Simulation summary

rev-vdW-DF2 gives parallel-stacked bilayer WS2 in AbA BcB registry (under a vertical pressure of 8 GPa, sites lettered from the bottom, anions in capitals) (remark: not checked against measurements) a valence band maximum relative to the vacuum above of -5.196 eV and a conduction band minimum relative to the vacuum above of -4.291 eV.